MACE-MPA-0 (machine-learned potential) predicts that Ag2AuCu [P4/mmm] has an elastic tensor component C44 of 42.95 GPa, a VRH Poisson's ratio of 0.374, a longitudinal wave speed cL in a polycrystal of 3.406 km/s, a shear sound speed (polycrystalline) of 1.527 km/s and a Debye temperature from elastic constants of 201.4 K.

PBEsol gives antifluorite Mg2Si (+2% biaxial (111) strain at constant perpendicular cell length) (remark: doubtful: the gap is so narrow that the bands may be crossed or inverted) a calculated bandgap of 0.1 eV. In experiments on unstrained Mg2Si (antifluorite, Fm-3m), the band gap is 0.78 eV (indirect, extrapolated to 0 K, electrical measurements).

PET-MAD-S 1.6 (machine-learned potential) predicts that KCdYF6 [P312] has a B0 of 28 GPa.

r2SCAN gives CaCP2 [R-3m] a theoretical density of 1.751 g/cm^3, a mean nearest-neighbour distance of 1.966 Å, a unit-cell parameter a of 4.600 Å, a lattice constant c of 17.70 Å and an average distance from the P site to its first coordination shell of 1.633 Å.

AM05 predicts that TaVIr2O8 [Immm] (-0.5% biaxial strain in the (001) plane) has a net spin moment of 0.1 μB per atom.

r2SCAN predicts that Ni2B [I4/mcm] (under 6 GPa) (remark: without LO-TO splitting) has a highest-frequency Γ mode without LO–TO splitting of 517 cm⁻¹.

r2SCAN gives TaTi2InB [P4/mmm] a calculated bandgap of 0.0 eV.

SevenNet-0 (machine-learned potential) predicts that TaRu3Co2 [P-6m2] has a volume of 14 Å^3/atom.

WC predicts that RbScSe2 [R-3m] has a volume of 27 Å^3/atom.

PBEsol predicts that Cd3Hg2Zn3S8 [P3m1] (at 1.5 GPa) has a lowest optical phonon frequency at Γ (imaginary shown as negative) of 16.54 cm⁻¹.

HSE06 predicts that YNi2Ge [R-3m] has a DOS near EF (about ±0.2 eV) of 0.452 states/eV per atom, an average Fermi velocity of 6.600 10⁵ m/s, a GH of 44.42 GPa, a modulus of elasticity (Hill average) of 117.4 GPa, an elastic tensor component C11 of 226.9 GPa and an elastic tensor component C12 of 88.86 GPa.

PET-MAD-S 1.6 (machine-learned potential) gives LiInSe2 [P-4m2] a volume of 26 Å^3/atom.

SCAN+rVV10 predicts that Mg2NiAg [P4/mmm] has a calculated bandgap of 0.0 eV.

r2SCAN+SOC predicts that MnIn2 [P4/mmm] has a calculated bandgap of 0.0 eV.

WC predicts that Ga2PAs [P3m1] (-1% biaxial strain in the (0001) plane) has a volume of 21 Å^3/atom.

r2SCAN predicts that In5GaAs2Sb4 [C2] (+4.5% biaxial (001) strain at constant perpendicular cell length) has a mean nearest-neighbour distance of 2.739 Å, a distance from arsenic to the closest atom in its first coordination shell of 2.599 Å and a largest As–ligand distance in the first coordination shell of 2.784 Å.